V₂MoPt₈ (C2/m, No. 12) was studied in r²SCAN, where its plasma frequency ωp equals 2.39 eV, its root-mean-square Fermi velocity equals 2.17 ×10⁵ m/s, its ρ·λ equals 20.9 ×10⁻¹⁶ Ω m², its lowest free-carrier plasma energy equals 1.70 eV, its Drude plasma energy (maximum over directions) equals 2.97 eV and its electrical resistivity times electron mean free path (ρ·λ) for transport along the best axis equals 13.5 ×10⁻¹⁶ Ω m².
Mg₄PtAu (R-3m, No. 166) was studied in r²SCAN, where its plasma frequency ωp equals 6.04 eV, its root-mean-square Fermi velocity equals 8.97 ×10⁵ m/s, its ρ·λ equals 13.0 ×10⁻¹⁶ Ω m², its lowest free-carrier plasma energy equals 5.62 eV, its Drude plasma energy (maximum over directions) equals 6.24 eV and its electrical resistivity times electron mean free path (ρ·λ) for transport along the best axis equals 12.5 ×10⁻¹⁶ Ω m².
Within r²SCAN, Rh₅Ir₇ (C2/m, No. 12) is found to have a plasma frequency ωp of 6.64 eV, a root-mean-square Fermi velocity of 4.79 ×10⁵ m/s, a ρ·λ of 5.74 ×10⁻¹⁶ Ω m², a lowest free-carrier plasma energy of 5.86 eV, a Drude plasma energy (maximum over directions) of 7.56 eV and an electrical resistivity times electron mean free path (ρ·λ) for transport along the best axis of 4.57 ×10⁻¹⁶ Ω m².
Within r²SCAN, Ba₅Si₃ (P4/ncc, No. 130) is found to have a plasma frequency ωp of 1.27 eV, a root-mean-square Fermi velocity of 2.50 ×10⁵ m/s, a ρ·λ of 80.5 ×10⁻¹⁶ Ω m², a lowest free-carrier plasma energy of 0.71 eV, a Drude plasma energy (maximum over directions) of 1.47 eV and an electrical resistivity times electron mean free path (ρ·λ) for transport along the best axis of 60.4 ×10⁻¹⁶ Ω m².
Ti₇Rh₄Ir₂B₈ (Pm, No. 6) was studied in r²SCAN, where its plasma frequency ωp equals 3.65 eV, its root-mean-square Fermi velocity equals 3.82 ×10⁵ m/s, its ρ·λ equals 15.7 ×10⁻¹⁶ Ω m², its lowest free-carrier plasma energy equals 1.00 eV, its Drude plasma energy (maximum over directions) equals 6.15 eV and its electrical resistivity times electron mean free path (ρ·λ) for transport along the best axis equals 5.76 ×10⁻¹⁶ Ω m².
Within r²SCAN, Zr4AuGaN2 (P-6m2) is found to have a plasma frequency ωp of 3.52 eV, a root-mean-square Fermi velocity of 4.48 ×10⁵ m/s, a ρ·λ of 18.9 ×10⁻¹⁶ Ω m², a lowest free-carrier plasma energy of 2.14 eV, a Drude plasma energy (maximum over directions) of 4.03 eV and an electrical resistivity times electron mean free path (ρ·λ) for transport along the best axis of 14.9 ×10⁻¹⁶ Ω m².
SrRh₂GeP (I4mm, No. 107) was studied in r²SCAN, where its plasma frequency ωp equals 3.82 eV, its root-mean-square Fermi velocity equals 5.21 ×10⁵ m/s, its ρ·λ equals 18.4 ×10⁻¹⁶ Ω m², its lowest free-carrier plasma energy equals 3.50 eV, its Drude plasma energy (maximum over directions) equals 3.98 eV and its electrical resistivity times electron mean free path (ρ·λ) for transport along the best axis equals 17.1 ×10⁻¹⁶ Ω m².
Within r²SCAN, beta-dimolybdenum nitride is found to have a plasma frequency ωp of 5.24 eV, a root-mean-square Fermi velocity of 4.38 ×10⁵ m/s, a ρ·λ of 8.29 ×10⁻¹⁶ Ω m², a lowest free-carrier plasma energy of 5.03 eV, a Drude plasma energy (maximum over directions) of 5.34 eV and an electrical resistivity times electron mean free path (ρ·λ) for transport along the best axis of 7.99 ×10⁻¹⁶ Ω m².
PtF₆ (platinum hexafluoride) (Pnma, No. 62) was studied in r2SCAN+rVV10, where its plasma frequency ωp equals 0.76 eV, its root-mean-square Fermi velocity equals 0.54 ×10⁵ m/s, its ρ·λ equals 50.4 ×10⁻¹⁶ Ω m², its lowest free-carrier plasma energy equals 0.69 eV, its Drude plasma energy (maximum over directions) equals 0.79 eV and its electrical resistivity times electron mean free path (ρ·λ) for transport along the best axis equals 47.1 ×10⁻¹⁶ Ω m².
Within r²SCAN, La₅CoPb₃ (P6₃/mcm, No. 193) is found to have a plasma frequency ωp of 1.47 eV, a root-mean-square Fermi velocity of 2.44 ×10⁵ m/s, a ρ·λ of 60.3 ×10⁻¹⁶ Ω m², a lowest free-carrier plasma energy of 1.14 eV, a Drude plasma energy (maximum over directions) of 1.98 eV and an electrical resistivity times electron mean free path (ρ·λ) for transport along the best axis of 35.5 ×10⁻¹⁶ Ω m².
La4Ir2Ag (R-3m) was studied in r2SCAN+rVV10, where its plasma frequency ωp equals 2.97 eV, its root-mean-square Fermi velocity equals 3.80 ×10⁵ m/s, its ρ·λ equals 23.6 ×10⁻¹⁶ Ω m², its lowest free-carrier plasma energy equals 2.72 eV, its Drude plasma energy (maximum over directions) equals 3.08 eV and its electrical resistivity times electron mean free path (ρ·λ) for transport along the best axis equals 23.2 ×10⁻¹⁶ Ω m².
Within r2SCAN+U, CuMg₁₄FeO₁₆ (Pmmm, No. 47) is found to have a plasma frequency ωp of 1.10 eV, a root-mean-square Fermi velocity of 2.10 ×10⁵ m/s, a ρ·λ of 95.1 ×10⁻¹⁶ Ω m², a lowest free-carrier plasma energy of 0.11 eV, a Drude plasma energy (maximum over directions) of 1.73 eV and an electrical resistivity times electron mean free path (ρ·λ) for transport along the best axis of 41.0 ×10⁻¹⁶ Ω m².